Computed values

r²SCAN+rVV10 predicts that Hf2Bi (space group I4/mmm) has a ρ of 13.63 g cm⁻³, an energy relative to the most stable decomposition products of 76 meV per atom, an atomization energy per atom of 5.50 eV per atom and an electronic DOS g(E_F) of 0.80 per eV per atom.
r2SCAN meta-GGA predicts that tetragonal dizirconium silicide (space group I4/mcm) has a ρ of 6.01 g cm⁻³, an energy relative to the most stable decomposition products of -46 meV per atom, an atomization energy per atom of 6.17 eV per atom and an electronic DOS g(E_F) of 0.44 per eV per atom. As measured, it has a density of 6 g/cm³ (C16).
r²SCAN+rVV10 predicts that tetragonal Rb2K2OI2 (space group I4/mmm) has a ρ of 3.43 g cm⁻³, an energy relative to the most stable decomposition products of -10 meV per atom and an atomization energy per atom of 2.85 eV per atom.
r2SCAN meta-GGA gives HoNiAl4 (space group Cmcm) a ρ of 5.44 g cm⁻³, an energy relative to the most stable decomposition products of -3 meV per atom and an electronic DOS g(E_F) of 0.32 per eV per atom.
r²SCAN+rVV10 predicts that rhombohedral Y3ZrO6 (space group R-3) has a ρ of 5.24 g cm⁻³, an energy relative to the most stable decomposition products of 90 meV per atom and an atomization energy per atom of 7.32 eV per atom.
r2SCAN meta-GGA predicts that B2 HfCo (space group Pm-3m) (no spin) has a ρ of 12.86 g cm⁻³, an atomization energy per atom of 5.77 eV per atom and an electronic DOS g(E_F) of 1.11 per eV per atom.
r²SCAN+rVV10 gives hexagonal Sc4Bi3Te (space group P6_3/mmc) a ρ of 7.34 g cm⁻³, an energy relative to the most stable decomposition products of 7 meV per atom, an atomization energy per atom of 4.36 eV per atom and an electronic DOS g(E_F) of 0.39 per eV per atom.
r²SCAN0 predicts that cubic Sr26InO27 (space group Fm-3m) has a ρ of 5.15 g cm⁻³ and an energy relative to the most stable decomposition products of 35 meV per atom.
r2SCAN meta-GGA gives rhombohedral Bi3AsSe3 (space group R3m) a ρ of 7.49 g cm⁻³, an energy relative to the most stable decomposition products of 21 meV per atom and an atomization energy per atom of 2.76 eV per atom.
r²SCAN+rVV10 gives tetragonal ScGeO (space group P4/nmm) a ρ of 4.77 g cm⁻³, an energy relative to the most stable decomposition products of 83 meV per atom, an atomization energy per atom of 6.00 eV per atom and an electronic DOS g(E_F) of 0.18 per eV per atom.
r2SCAN meta-GGA predicts that tetragonal Mn5Ga2Al (space group I4/mmm) has a ρ of 6.52 g cm⁻³, an energy relative to the most stable decomposition products of 29 meV per atom, an atomization energy per atom of 3.38 eV per atom and an electronic DOS g(E_F) of 0.49 per eV per atom.
DFT (PBEsol) gives SrNiSn3 (space group I4mm) a ρ of 6.97 g cm⁻³, an energy relative to the most stable decomposition products of -21 meV per atom and an electronic DOS g(E_F) of 0.36 per eV per atom.